rhombohedral Co<sub>2</sub>Fe<sub>6</sub>Sn in R-3 / PBEsol / phonon-limited resistivity at 300 K along the best direction: 6.22 μΩ cm / mean spin polarisation of a current that phonons alone scatter: 91 % / size of the mean spin polarisation of a current that phonons alone scatter: 91 % / largest spin polarisation along any direction of a current that phonons alone scatter: 92 %
AsCNb<sub>2</sub> MAX phase, spin-orbit: if heavy / r²SCAN / phonon-limited resistivity at 300 K along the best direction: 14.85 μΩ cm / ratio of the highest to the lowest resistivity by direction: 1.37 / phonon-limited resistivity at 77 K by Ziman's formula in r2SCAN, with any correction for spin-orbit coupling: 1.84 μΩ cm / rise of the phonon-limited resistivity with temperature at 300 K in r2SCAN, with any correction for spin-orbit coupling: 0.411 % per K / Drude lifetime of the electrons at 300 K in r2SCAN, with any correction for spin-orbit coupling: 10.3 fs / plasma energy in r2SCAN, with any correction for spin-orbit coupling: 5.13 eV
Fe8Co7Ni in Pm-3m / PBEsol / phonon-limited resistivity at 300 K along the best direction: 2.97 μΩ cm / mean spin polarisation of a current that phonons alone scatter: 97 % / size of the mean spin polarisation of a current that phonons alone scatter: 97 % / largest spin polarisation along any direction of a current that phonons alone scatter: 97 %
tetragonal ORb<sub>5</sub> in P4/mbm / PBEsol / phonon-limited resistivity at 300 K along the best direction: 9.47 μΩ cm / ratio of the highest to the lowest resistivity by direction: 3.23 / phonon-limited resistivity at 77 K by Ziman's formula: 3.94 μΩ cm / rise of the phonon-limited resistivity with temperature at 300 K: 0.343 % per K / Drude lifetime of the electrons at 300 K: 43.0 fs / plasma energy in PBEsol: 2.55 eV
orthorhombic K<sub>2</sub>Mo<sub>3</sub>O<sub>12</sub>Re in Fmmm / PBEsol / phonon-limited resistivity at 300 K along the best direction: 10.61 μΩ cm / ratio of the highest to the lowest resistivity by direction: 1.02 / phonon-limited resistivity at 77 K by Ziman's formula: 0.56 μΩ cm / rise of the phonon-limited resistivity with temperature at 300 K: 0.513 % per K / Drude lifetime of the electrons at 300 K: 19.0 fs / plasma energy in PBEsol: 4.91 eV
orthorhombic Co<sub>3</sub>FeSi<sub>4</sub>Y<sub>2</sub> in C222 / r²SCAN / phonon-limited resistivity at 300 K along the best direction: 8.20 μΩ cm / ratio of the highest to the lowest resistivity by direction: 2.55 / phonon-limited resistivity at 77 K by Ziman's formula in r2SCAN: 1.37 μΩ cm / rise of the phonon-limited resistivity with temperature at 300 K in r2SCAN: 0.402 % per K / Drude lifetime of the electrons at 300 K in r2SCAN: 23.8 fs / plasma energy in r2SCAN: 3.90 eV
hexagonal B<sub>6</sub>OsRe<sub>2</sub> in P6<sub>3</sub>/mmc / PBEsol / phonon-limited resistivity at 300 K along the best direction: 4.52 μΩ cm / ratio of the highest to the lowest resistivity by direction: 2.61 / phonon-limited resistivity at 77 K by Ziman's formula: 0.72 μΩ cm / rise of the phonon-limited resistivity with temperature at 300 K: 0.436 % per K / Drude lifetime of the electrons at 300 K: 26.2 fs / plasma energy in PBEsol: 4.93 eV
orthorhombic Al<sub>7</sub>GeSc<sub>3</sub>Zn in Pmmm / PBEsol / phonon-limited resistivity at 300 K along the best direction: 9.31 μΩ cm / ratio of the highest to the lowest resistivity by direction: 1.26 / phonon-limited resistivity at 77 K by Ziman's formula: 1.08 μΩ cm / rise of the phonon-limited resistivity with temperature at 300 K: 0.393 % per K / Drude lifetime of the electrons at 300 K: 16.4 fs / plasma energy in PBEsol: 5.34 eV